Calculated properties

Within LAK on r2SCAN geometries, an O atom (bonded to 1 In, 1 Ga and 2 Zn; to 1 Ga and 2 Zn without the defect; 3.53 Å from the defect) at an O vacancy (charge 0; the missing O was bonded to 1 In, 2 Ga and 1 Zn; nearest metals Ga at 1.7 Å, Zn at 1.8 Å, In at 2.4 Å, Ga at 2.5 Å and Ga at 3.4 Å) in amorphous InGaZnO4 of low density (5.53 g/cm³) (remark: such values missed their lab check; a learned potential made the glass; the sign means little, as η is near 1) is found to have a C_Q (e²qQ/h) of ¹⁷O of -2.91 MHz.
the elementary step *NH3 → *NH2 + *H on Ir(111) in the presence of 1.9 adsorbed MeCp per nm² (supercell area of 1.61 nm²) was studied in harmonic transition-state theory on optB88-vdW//rev-vdW-DF2 (remark: the same calculation in rev-vdW-DF2 missed its lab check on clean surfaces' barriers), where its log10 k_fwd (s⁻¹) at 200 °C equals 4.0, its log10 k_fwd (s⁻¹) at 300 °C equals 5.5, its log10 k_fwd (s⁻¹) at 400 °C equals 6.6 and its log10 of the reverse rate coefficient in s⁻¹ per surface site at 300 °C, for unit coverages of the reacting species equals 6.9.
Within optB88-vdW//rev-vdW-DF2, AlH2F(ads) → AlHF(ads) + H(ads) on the Rh(111) surface (remark: the same calculation in rev-vdW-DF2 missed its lab check; a bond is so stretched that an adsorbate may be little more than its pieces) is found to have an energy barrier for the surface reaction from the adsorbed initial state of 0.04 eV.
A substitutional Au impurity at the Hf site in m-hafnium(IV) oxide was studied in r2SCAN (remark: the spin is unsure), where its unpaired electron number in the q = +1 state equals 0.0, its unpaired electron number in the q = -1 state equals 0.0, its unpaired electron number in the q = -2 state equals 1, its unpaired electron number in the q = -3 state equals 0.0 and its m_loc(Au), q = -2, PAW-sphere projection equals 0.52 μB.
The B–S complex (B_Si–S_Si) in diamond cubic elemental silicon (charge 0, spin 1/2, about C3v symmetry, nucleus: Si with 1 B at 2.02 Å and 3 Si at 2.36 to 2.38 Å, 2.02 Å from the atom with the most spin, mean of 3 alike) was studied in DD-PBE0 on HSE06 geometries (remark: probably depends on the cell's size), where its atomic spin population (Voronoi partitioning) equals 0.012 electrons.
Within r2SCAN+rVV10//rev-vdW-DF2, H2O* + F* → HF* + OH* on Mo(110) (10.7 F/nm² precoverage) (supercell area of 1.12 nm²) (remark: the same calculation in rev-vdW-DF2 missed its lab check on clean surfaces' barriers; the layer has a lower arrangement that the search missed; the layer rearranges into a higher form than its reference, and a lower one may exist) is found to have a coverage-induced shift of the transition-state energy from its clean-surface value, both relative to the gas phase of 0.18 eV.
Within r2SCAN, interstitial Pt in hexagonal gallium mononitride (total magnetic moment 0 μB for q = +2 and 1 μB for q = +1) (remark: such barriers missed their lab check, and real ones can be far lower) is found to have a classical activation energy for hole capture at charge +1, from the CC diagram of 0.28 eV and a Marcus barrier for hole capture in charge state +1 of 0.11 eV.
Within PBEsol on HSE06 geometries, an N vacancy (charge -1; 3.0 Å into the amorphous Si4O5N2 from the interface; nearest its centre are O at 0.2 Å, Si at 1.7 Å and Si at 1.8 Å) in a stack of Si4O5N2 film on the Si(001) substrate (remark: atoms' shifts narrowly missed their lab check; one small model of the interface; atoms move off their sites) is found to have an initial-state ΔBE(O 1s) due to the defect (single atom, lower ΔBE of 2 site types 2.8 Å from defect center) of -0.27 eV, an initial-state O 1s core-level shift (CLS) in binding energy due to the defect for a single atom at 2.8 Å from its centre (higher in value of 2 inequivalent sites there) of -0.21 eV, an initial-state N 1s binding energy shift due to the defect, for a single atom 2.8 Å from the defect centre of -0.39 eV, an initial-state Si 2p binding energy shift due to the defect, for a single atom 2.9 Å from the defect centre of -0.36 eV, an initial-state O 1s binding energy shift due to the defect, for a single atom 3.0 Å from the defect centre of -0.27 eV and an initial-state Si 2p binding energy shift due to the defect, for a single atom 3.0 Å from the defect centre of 0.01 eV.
B–O bond cleavage in adsorbed BO, leaving B* and O*, on RuAl(100) with Al termination was studied in rev-vdW-DF2, where its length of the breaking B-O bond in the transition state equals 2.43 Å, its magnitude of the TS imaginary frequency with the slab atoms held fixed equals 157 cm^-1, its net Bader charge of the adsorbate at the transition state equals -2.85 e and its ZPE correction to the forward barrier equals -0.05 eV.
cubic ZrP (zirconium monophosphide) in Fm-3m (Fuchs–Sondheimer p = 0, no grain-boundary scattering, averaged over orientations) was studied in PBEsol + a Boltzmann size-effect model (remark: not checked against measurements; its bulk resistivity comes from a calculation that missed its lab check), where its ρ_film (5 nm, 295 K) equals 32.5 μΩ-cm, its ρ_film (10 nm, 295 K) equals 27.4 μΩ-cm, its ρ_film (20 nm, 295 K) equals 25.0 μΩ-cm and its ρ_film (50 nm, 295 K) equals 23.7 μΩ-cm.
Within r2SCAN, a substitutional Cr impurity at the Al site in monoclinic YAl3N4 in Cm (atomically ordered alloy, substitution at the 2a Wyckoff site, 4 neighbouring N atoms, average site–N distance 1.95 Å) is found to have an unpaired electron number in the q = +3 state of 0.0, an unpaired electron number in the q = +2 state of 1, an unpaired electron number in the q = +1 state of 2, an unpaired electron number in the q = 0 state of 3, an unpaired electron number in the q = -1 state of 4 and a m_loc(Cr), q = +2, PAW-sphere projection of 1.04 μB.
Within harmonic transition-state theory on optB88-vdW//rev-vdW-DF2, the elementary step AlH(N(CH3)2)* → AlH* + N(CH3)2* over the Al/Ir-terminated IrAl(110) slab (remark: the same calculation in rev-vdW-DF2 missed its lab check on barriers; a bond is so stretched that an adsorbate may be little more than its pieces; the barrier may be far too high, as the path may not begin at the reactant's lowest pose) is found to have a log10 k_fwd (s⁻¹) at 200 °C of -0.3, a log10 k_fwd (s⁻¹) at 300 °C of 1.7 and a log10 k_fwd (s⁻¹) at 400 °C of 3.1.
Within transition-state theory on ωB97M-V//r2SCAN+rVV10, the reaction O-[C3H9Si]* + MoO2Cl2 → O-MoO2Cl* + [C3H9Si]Cl at a full inhibitor layer of (diethylamino)trimethylsilane (bound by SiMe3(NEt2) + H* → SiC3H9* + C4H11N; 2.8 per nm²), less one molecule per cell, on amorphous SiO2 surface bearing 4.1 OH groups per nm² (1.45 nm² slab cell, gas phase at 10 Pa) (remark: not checked against measurements; one patch of a glass that a learned potential made; the slab has a lower form; with estimated vibrations) is found to have a log10 of the first-order rate constant for reaction of the adsorbed species, in s⁻¹, at 400 °C of 2.1.
Within RPBE//r2SCAN+rVV10, the reaction Al* + 3 F* + 3 HNMe2(g) → Al vacancy + Al(NMe2)3(g) + 3 HF(g) at a top Al atom (originally bonded to 2 O and 2 F) on a-Al2O3 with 7.2 F/nm² (1.11 nm² supercell) (remark: r2SCAN+rVV10 missed its lab check on which materials etch; one patch of a glass that a learned potential made; the surface is metastable, as it has a lower form) is found to have an overall reaction energy, normalised to the number of atoms removed of 5.14 eV.
Within r2SCAN-D4//ωB97X-D3(BJ), the gas-phase dissociative ionization e⁻ + ScOBr → ScBr⁺ + O + 2 e⁻ (remark: not checked against measurements) is found to have a thermochemical threshold at 0 K of 13.78 eV.
P on the In site in zinc-blende indium monophosphide (lowest-energy configuration for each charge state) was studied in HSE06, where its (+/0) CTL above the VBM equals 1.07 eV, its pressure coefficient of ε(+1/0) − EV equals -11 meV/GPa and its pressure coefficient of the depth of the (+1/0) charge transition level below the conduction band edge equals 100 meV/GPa.
Within PBEsol, the step along [0001] on the (10-10) surface of Ru in P63/mmc (unreconstructed, terrace ending in a close pair of planes, one layer high, from the vicinal (3-1-20) surface with terraces 6.7 Å wide, second lowest-energy edge termination in PBEsol, whose least coordinated atom is Ru with 5 neighbours) (remark: such dipoles came out smaller than the few measured ones) is found to have a dipole moment per step-edge period μ_step (positive for a work function decrease) of 0.390 D.
AlN:Sc (layered hexagonal, planarity enforced, 50% of all cation sites, alternate (0001) planes doped) (Al24Sc24N48 supercell, zero stress) was studied in r2SCAN+rVV10, where its V per cation equals 23.29 Å3 and its ratio of lattice constants c/a equals 1.234.
The etch step (*N)3SiF + HF(g) + H2O(g) → (*N)2SiF2 + *NH + H2O(g) (HF breaking the Si-N back bond, with H2O as the proton's relay) on non-crystalline Si3N4 with areal densities of 4.3 fluorine atoms/nm² and 4.3 NH groups/nm² (1.16 nm² slab cell, reaction at the Si with starting bonds of 1.58 Å to F and 1.73, 1.77 and 1.80 Å to N, of which the 1.77 Å one is cleaved) was studied in r2SCAN+rVV10 (remark: one patch of a glass that a learned potential made; one site of one small amorphous model; the surface is metastable, as it has a lower form), where its ZPE correction to the activation energy from the adsorbed state equals -0.08 eV, its ZPE correction to the transition-state energy relative to the separated reactants equals 0.09 eV and its ZPE correction to the coadsorption energy of both molecules before reaction equals 0.16 eV.
Within rev-vdW-DF2, Cp-covered Ni/Si-terminated NiSi(111) (supercell area of 1.54 nm²) (remark: a forced packing, past saturation) is found to have a φ (coverage 4.5 nm⁻²) of 3.90 eV, an average net Bader charge on each adsorbate at 4.5 nm^-2 of -1.23 e, a φ (coverage 5.2 nm⁻²) of 3.89 eV and an average net Bader charge on each adsorbate at 5.2 nm^-2 of -1.12 e.
Within r2SCAN+rVV10, an inhibitor layer of butylsilane (bound by SiH3(nBu) → SiC4H11* + ½ H2) on clean W(110) (0.7 molecules per nm² in a 1.48 nm² surface cell) is found to have an average Si-W bond length to the surface of 2.55 Å, a mean Bader charge of the largest adsorbed fragment of a molecule of -0.59 e and a Δμz of the cell relative to the uninhibited surface, with z along the outward normal and positive meaning positive end outward of 0.49 e Å.
Within r2SCAN, InP (F-43m) with 6.25% of the P atoms replaced by Si (1.2×10²¹ cm⁻³) (periodic dopants (q = 0), undoped r2SCAN+rVV10 cell) (remark: not checked against measurements) is found to have a SOC-induced change in E_VBM − EF (undoped host, rigid-band approximation, same hole concentration) of 0.029 eV.
CCCCC adsorbed on Si-terminated tetragonal MoSi2(112) was studied in rev-vdW-DF2 (remark: the surface itself rearranges), where its minimum adsorbate–surface C–Si distance equals 1.83 Å, its minimum adsorbate–surface C–Mo distance equals 2.25 Å and its longest intra-adsorbate C-C bond length equals 1.46 Å.
An In atom (bonded to 5 O; 3.46 Å from the defect) at an O vacancy holding two H (charge +2; as one H on metal and a hydroxyl; the missing O was bonded to 4 In; nearest metals In at 2.0 Å, In at 2.1 Å, In at 2.7 Å, In at 2.8 Å and In at 3.8 Å) in amorphous form of In2O3 was studied in HSE06 on r2SCAN geometries (remark: such values missed their lab check, which had only other elements; a learned potential made the glass; the sign means little, as η is near 1), where its ¹¹⁵In C_Q equals 197 MHz.